First-principles data

Co3NiCu2 (11-20) (space group P-6m2), 7.4 Å slab
functional: r²SCAN
average distance from each atom to its closest neighbor: 2.387 Å
film thickness t from the outermost nuclear positions: 6.147 Å
minimum interatomic distance: 2.341 Å

Ge2Si10H3, sheet
functional: sX-LDA
theoretical minimum direct energy gap: 1.397 eV

Zr2TaSe6 (space group C2/m), isolated sheet, 2-layer stack
functional: HSE06+D3(BJ)
near-Fermi-level density of states (DOS, window half-width ≈ 0.2 eV): 0.267 states/eV per atom

ordered Mg0.25Zn0.75Se0.25Te0.75 (010) (space group Cm), 4.3 Å slab
functional: HISS
ionization energy: 6.60 eV

RbKGe2H6 (space group Pm)
functional: GAM
CBM effective mass: 0.39 mₑ

ordered In0.625Ga0.125Al0.25As (space group Amm2)
functional: HSE
D_calc: 5.128 g/cm³
average distance from each atom to its closest neighbor: 2.521 Å
cell length a: 8.406 Å
length of lattice vector b: 8.400 Å
c-axis lattice parameter: 11.90 Å
average bond length from In to its 4 closest atoms: 2.628 Å

MnRhNiGa (space group F-43m)
functional: PBEsol+DMFT
largest lasting magnetic moment of any d shell in the paramagnetic regime: 3.736 μ_B
maximum instantaneous local moment of a d shell: 3.867 μ_B

Ni5GaSe8 (space group I-4m2), N dopant on a Se site (next to 1 Ga and 3 Ni), 1 out of 16
functional: r²SCAN
substitutional energy: 2.10 eV

NaAg2SbBr6 (space group R3), neutral Ag-site vacancy (site 1 of 2), pure-element reservoirs, 30-atom supercell
functional: r²SCAN
formation enthalpy: 1.09 eV

ordered CdS0.25Se0.5Te0.25 (space group Amm2), neutral Te on the S site, pure-element reservoirs, 32-atom supercell
functional: HSE
formation enthalpy: 0.28 eV

Hf2FePtSb2 (space group I-42d), neutral Hf on the Fe site, periodic cell with 24 atoms
functional: GGA-PBEsol
remark: doubtful: the moment doesn't fit the electron count, so bands are partly filled on this k-mesh
theoretical HOMO-LUMO gap: 0.000 eV

Y2RuNi (space group P4/mmm), Lu dopant on an Y site, 1 out of 16
functional: r2SCAN+SOC
near-Fermi-level density of states (DOS, window half-width ≈ 0.4 eV): 0.442 states/eV per atom

HoTl3 (111) (space group Pm-3m), 10.8 Å slab
functional: GGA-PBEsol
surface energy γ: 0.56 J/m2

TiSn2PtSe8 (space group P3m1), Ta dopant on a Sn site (site 1 of 2), 1 out of 6
functional: r2SCAN+rVV10
remark: doubtful
substitutional energy: -1.16 eV

Ba2AuCu (space group Pmc21), neutral Cu-site vacancy, pure-element reservoirs, 32-atom supercell
functional: SevenNet-l3i5 (machine-learned potential)
formation enthalpy: -0.06 eV

BaMgAu (space group P-62m)
functional: GGA-PBEsol
E_f: -0.53 eV atom⁻¹

hexagonal Sb2Te (space group P-3m1), Rh substituting for Sb (site 1 of 3), 1 in 24
functional: r2SCAN+D3(BJ)
near-Fermi-level density of states (DOS, window half-width ≈ 0.4 eV): 0.287 states/eV per atom

RuNi4Pd (space group P4/mmm)
functional: LDA (VWN)
near-Fermi-level density of states (DOS, window half-width ≈ 0.4 eV): 1.699 states/eV per atom
spin polarization near EF: -17.06 %
largest atomic spin magnetic moment: 0.410 μ_B

TaMoC2 (space group P3)
functional: SCAN
near-Fermi-level density of states (DOS, window half-width ≈ 0.4 eV): 0.295 states/eV per atom

Nb4W3Mo4, (110) film, about 9 Å thick (on the ordered crystal's own axes)
functional: r²SCAN
vacuum work function: 4.24 eV

ordered In0.2Ga0.8As0.2Sb0.8 (space group Imm2)
functional: GGA-PBEsol
atomic volume: 28.4 Å^3/atom

HgZn2S2Se (11-20) (space group P3m1), 4.0 Å slab
functional: SCAN+rVV10
remark: doubtful: it includes the strain energy of another functional's geometry
surface energy γ: 0.37 J/m2

Pd2AuCu2 (space group C2/m)
functional: PET-MAD-S 1.6 (machine-learned potential)
G_Hill: 40.90 GPa
modulus of elasticity (Hill average): 112.2 GPa
isotropic Poisson ratio (VRH): 0.372
polycrystalline longitudinal sound velocity: 4.001 km s⁻¹
transverse sound velocity vt of the polycrystalline aggregate: 1.805 km s⁻¹
Debye characteristic temperature from elastic data: 250.2 K

InGa5P3As3 (space group P3m1), neutral Ga-site vacancy (site 5 of 5), periodic cell with 36 atoms
functional: r²SCAN
average outward displacement of the defect's nearest neighbors: -0.200 Å
max. displacement of host atoms: 0.230 Å

Ca2Cu3AlGe4 (space group P-4m2)
functional: mBEEF
near-Fermi-level density of states (DOS, window half-width ≈ 0.4 eV): 0.265 states/eV per atom

NbNi2 (001) (space group I4/mmm), 11.7 Å slab
functional: WC
remark: doubtful: it includes the strain energy of another functional's geometry
surface energy γ: 2.65 J/m2

KGeTe3 (space group P-1)
functional: HSEsol+SOC
theoretical minimum direct energy gap: 1.395 eV

ordered Hf0.5Zr0.5Cl2Br2 (space group P2)
functional: HSE06+D3(BJ)
ΔE_mix vs. P2/c HfCl2Br2 and P2/c ZrCl2Br2: -0.117 meV/atom

YTi2Rh2 (space group I4/mmm)
functional: PET-OMAD-S (machine-learned potential)
bulk modulus B: 127 GPa

ordered SrMg0.5Zn0.5, slab model of the (110) surface, approx. thickness 8 Å, Tl instead of the outermost Mg
functional: HSE
remark: doubtful
near-Fermi-level density of states (DOS, window half-width ≈ 0.2 eV): 0.771 states/eV per atom

Y2SSe2 (010) (space group Immm), 11.2 Å slab
functional: r²SCAN
surface energy γ: 0.46 J/m2

ordered Mg0.2Cd0.4Zn0.4Se (space group R3m), neutral Se-site vacancy (next to 1 Cd and 3 Mg), periodic cell with 40 atoms
functional: LDA
theoretical maximum gap around the Fermi energy: 0.794 eV
theoretical HOMO-LUMO gap: 0.794 eV